F6RhZn [R-3, No. 148], (0001) plane strained biaxially by +1.6% / r2SCAN / lattice strain Δd/d0 of the (0001) planes -1.157 %
HfPtSe6Zr [P3m1, No. 156], (0001) plane strained biaxially by +1% / r2SCAN+rVV10 / lattice strain Δd/d0 of the (0001) planes -0.736 %
rhombohedral LaGaO3 [R-3c], +1.2% biaxial strain in the (0001) plane / r2SCAN / lattice strain Δd/d0 of the (0001) planes -0.745 %
ordered Sn0.5Ge2.5C [R3m, No. 160], (0001) plane strained biaxially by +1.5% / r2SCAN / lattice strain Δd/d0 of the (0001) planes -0.430 %
MoNbP3V [R3, No. 146], (0001) plane strained biaxially by -0.8% / r2SCAN / lattice strain Δd/d0 of the (0001) planes 0.608 %
CaMgVI6 [P312], +2% biaxial strain in the (0001) plane / HSE06+D3 / lattice strain Δd/d0 of the (0001) planes -1.269 %
Ga2In3P4Sb [R3m, No. 160], (0001) plane strained biaxially by +1.6% / r2SCAN / lattice strain Δd/d0 of the (0001) planes -0.792 %
Ga2TeS [P63mc], +0.8% biaxial strain in the (0001) plane / HSE06+D3 / lattice strain Δd/d0 of the (0001) planes -0.206 %
ordered CdSe0.2Te0.8 [R3m, No. 160], (0001) plane strained biaxially by -2% / HSE06 / lattice strain Δd/d0 of the (0001) planes 1.596 %
Sc2CH2 [P-3m1, No. 164], (0001) plane strained biaxially by -0.5% / r2SCAN / lattice strain Δd/d0 of the (0001) planes 0.284 %
V2GaC [P63/mmc], -1.5% biaxial strain in the (0001) plane / r2SCAN / lattice strain Δd/d0 of the (0001) planes 1.155 %
MgCdSSe [P3m1], -1% biaxial strain in the (0001) plane / r2SCAN / lattice strain Δd/d0 of the (0001) planes 0.873 %
Al3As2P [P3m1, No. 156], (0001) plane strained biaxially by +2.4% / r2SCAN / lattice strain Δd/d0 of the (0001) planes -1.121 %
Ce2N2Se [P-3m1, No. 164], (0001) plane strained biaxially by -3% / HSE06 / lattice strain Δd/d0 of the (0001) planes 2.386 %
AlAs3Ga2 [P3m1, No. 156], (0001) plane strained biaxially by +3.6% / HSE06 / lattice strain Δd/d0 of the (0001) planes -1.261 %
scandium oxysulfide [P-3m1, No. 164], (0001) plane strained biaxially by +3% / r2SCAN / lattice strain Δd/d0 of the (0001) planes -2.238 %
MgSe2Te2Zn3 [P3m1, No. 156], (0001) plane strained biaxially by -1.2% / HSE06 / lattice strain Δd/d0 of the (0001) planes 0.720 %
As2In5NP2 [R3m, No. 160], (0001) plane strained biaxially by -2.4% / r2SCAN / lattice strain Δd/d0 of the (0001) planes 1.442 %
GeHf2N [P63/mmc, No. 194], (0001) plane strained biaxially by -1.2% / r2SCAN / lattice strain Δd/d0 of the (0001) planes 1.323 %
In6NP2As3 [P3m1], +1% biaxial strain in the (0001) plane / r2SCAN / lattice strain Δd/d0 of the (0001) planes -0.580 %
Al3As2In2Sb3 [R3m, No. 160], (0001) plane strained biaxially by -4.5% / HSE06 / lattice strain Δd/d0 of the (0001) planes 2.583 %
HfSn2Te6 [P-3m1, No. 164], (0001) plane strained biaxially by +2% / r2SCAN+D3(BJ) / lattice strain Δd/d0 of the (0001) planes -2.562 %
Al3AsP2 [P3m1, No. 156], (0001) plane strained biaxially by +2.25% / r2SCAN / lattice strain Δd/d0 of the (0001) planes -1.066 %
Mg3Zn2O5 [R-3m], -0.8% biaxial strain in the (0001) plane / r2SCAN / lattice strain Δd/d0 of the (0001) planes 0.433 %
2H-tantalum disulfide [P63/mmc, No. 194], (0001) plane strained biaxially by -1.5% / r2SCAN+D3(BJ) / lattice strain Δd/d0 of the (0001) planes 0.346 %
Se5Sn3Te [R3, No. 146], (0001) plane strained biaxially by +0.75% / r2SCAN+rVV10 / lattice strain Δd/d0 of the (0001) planes -0.775 %
GeS2Se6Sn3 [P3m1, No. 156], (0001) plane strained biaxially by -1.6% / r2SCAN+D3(BJ) / lattice strain Δd/d0 of the (0001) planes 1.249 %
IrNaTe2 [P63/mmc, No. 194], (0001) plane strained biaxially by +0.75% / HSE06 / lattice strain Δd/d0 of the (0001) planes -0.655 %
1T-HfSe2 [P-3m1], -3.6% biaxial strain in the (0001) plane / r2SCAN+D3(BJ) / lattice strain Δd/d0 of the (0001) planes 1.439 %
Ga4InP3Sb2 [R3m, No. 160], (0001) plane strained biaxially by +1.5% / r2SCAN / lattice strain Δd/d0 of the (0001) planes -0.674 %
Al2In3P4Sb [R3m, No. 160], (0001) plane strained biaxially by +4.5% / r2SCAN / lattice strain Δd/d0 of the (0001) planes -2.244 %
diiron silicide [P-3m1, No. 164], (0001) plane strained biaxially by +0.5% / PBEsol / lattice strain Δd/d0 of the (0001) planes -0.298 %